Calculated properties

We ran transition-state theory on r2SCAN+rVV10 on one triplet O2 molecule in amorphous-phase GeO2 (remark: not checked against measurements; a learned potential made the glass; the search can miss sites where the gas takes an electron or reacts; uncertain by an order of magnitude or more; a real film may be far more permeable; in some cells the barrier is only a lower bound for its path) and found that its base-10 logarithm of the dilute-gas permeability P in mol/(m s Pa) at 25 °C, median across 5 cells is -22.9, its base-10 logarithm of the dilute-gas permeability P in mol/(m s Pa) at 200 °C, median across 5 cells is -20.1 and its base-10 logarithm of the dilute-gas permeability P in mol/(m s Pa) at 400 °C, median across 5 cells is -18.6. When one HF molecule in amorphous-phase GeS2 is calculated with transition-state theory on r2SCAN+rVV10 (remark: not checked against measurements; a learned potential made the glass; uncertain by an order of magnitude or more; a real film may be far more permeable), the base-10 logarithm of the dilute-gas permeability P in mol/(m s Pa) at 200 °C, median across 5 cells is -14.0 and the base-10 logarithm of the dilute-gas permeability P in mol/(m s Pa) at 400 °C, median across 5 cells is -14.2. We ran transition-state theory on PBE0-D3(BJ) on r2SCAN+rVV10 geometries on one N2 molecule in amorphous-phase La2Si2O7 (remark: not checked against measurements; a learned potential made the glass; uncertain by an order of magnitude or more; a real film may be far more permeable; in some cells a lower path may be missing, or what the saddle joins is unconfirmed, or the top is approximate, as no saddle converged, or the barrier is only a lower bound for its path, or one of the path's saddles is unconfirmed, so the barrier may be too low) and found that its base-10 logarithm of the dilute-gas permeability P in mol/(m s Pa) at 25 °C, median across 5 cells is -57.4, its base-10 logarithm of the dilute-gas permeability P in mol/(m s Pa) at 200 °C, median across 5 cells is -41.9, its base-10 logarithm of the dilute-gas permeability P in mol/(m s Pa) at 400 °C, median across 5 cells is -34.0 and its base-10 logarithm of the dilute-gas permeability P in mol/(m s Pa) at 900 °C, median across 5 cells is -26.0. We ran transition-state theory on r2SCAN+rVV10 on one Kr atom in amorphous-phase HfAl2O5 (at one cell's bottleneck, in a ring of 4 Al, 2 Hf and 6 O atoms, centred 1.14 Å from the nearest atom of the undisturbed glass, closest contact Kr to O 2.47 Å) (remark: not checked against measurements; a learned potential made the glass; bonds of the glass change; one of the path's saddles is unconfirmed, so the barrier may be too low; a lower path may be missing; uncertain by an order of magnitude or more; a real film may be far more permeable) and found that its log10 permeability coefficient (mol m⁻¹ s⁻¹ Pa⁻¹) for that cell at 25 °C, dilute gas is -131.9, its log10 permeability coefficient (mol m⁻¹ s⁻¹ Pa⁻¹) for that cell at 200 °C, dilute gas is -88.5 and its log10 permeability coefficient (mol m⁻¹ s⁻¹ Pa⁻¹) for that cell at 400 °C, dilute gas is -66.6. When one H2O molecule in amorphous-phase Na2Si2O5 (at one cell's bottleneck, in a ring of 1 Na, 5 Si and 6 O atoms, centred 2.21 Å from the nearest atom of the undisturbed glass, closest contact H to O 1.58 Å) is calculated with transition-state theory on r2SCAN+rVV10 (remark: not checked against measurements; a learned potential made the glass; for the intact gas, which may also react with the glass; a lower path may be missing; uncertain by an order of magnitude or more; a real film may be far more permeable), the log10 permeability coefficient (mol m⁻¹ s⁻¹ Pa⁻¹) for that cell at 200 °C, dilute gas is -17.5 and the log10 permeability coefficient (mol m⁻¹ s⁻¹ Pa⁻¹) for that cell at 400 °C, dilute gas is -17.1. We ran transition-state theory on r2SCAN+rVV10 on one H2 molecule in amorphous-phase GeSe (one amorphous cell, at the diffusion path's bottleneck, nearest atom 2.4 Å from its center in the gas-free matrix, minimum penetrant–matrix distance H–Se 2.49 Å) (remark: not checked against measurements; a learned potential made the glass; the top is approximate, as no saddle converged; uncertain by an order of magnitude or more; a real film may be far more permeable) and found that its log10 permeability coefficient (mol m⁻¹ s⁻¹ Pa⁻¹) for that cell at 25 °C, dilute gas is -19.0, its log10 permeability coefficient (mol m⁻¹ s⁻¹ Pa⁻¹) for that cell at 200 °C, dilute gas is -16.8 and its log10 permeability coefficient (mol m⁻¹ s⁻¹ Pa⁻¹) for that cell at 400 °C, dilute gas is -15.6. When one triplet O2 molecule in amorphous-phase Ta2O5 is calculated with transition-state theory on r2SCAN+rVV10 (remark: not checked against measurements; a learned potential made the glass; the search can miss sites where the gas takes an electron or reacts; uncertain by an order of magnitude or more; a real film may be far more permeable; in some cells the barrier is only a lower bound for its path, or one of the path's saddles is unconfirmed, so the barrier may be too low, or a lower path may be missing, or the gas only turns or shifts at the saddle, or the top is approximate, as no saddle converged), the base-10 logarithm of the dilute-gas permeability P in mol/(m s Pa) at 25 °C, median across 5 cells is -50.4, the base-10 logarithm of the dilute-gas permeability P in mol/(m s Pa) at 200 °C, median across 5 cells is -37.6 and the base-10 logarithm of the dilute-gas permeability P in mol/(m s Pa) at 400 °C, median across 5 cells is -31.0. We ran transition-state theory on r2SCAN+rVV10 on one Kr atom in amorphous Zr2Al2O7 (at one cell's bottleneck, centred 1.01 Å from the nearest atom of the undisturbed glass, closest contact Kr to O 2.64 Å) (remark: not checked against measurements; a learned potential made the glass; bonds of the glass change; the gas only turns or shifts at the saddle; the barrier is only a lower bound for its path; a lower path may be missing; uncertain by an order of magnitude or more; a real film may be far more permeable) and found that its log10 permeability coefficient (mol m⁻¹ s⁻¹ Pa⁻¹) for that cell at 25 °C, dilute gas is -124.9, its log10 permeability coefficient (mol m⁻¹ s⁻¹ Pa⁻¹) for that cell at 200 °C, dilute gas is -84.1 and its log10 permeability coefficient (mol m⁻¹ s⁻¹ Pa⁻¹) for that cell at 400 °C, dilute gas is -63.4.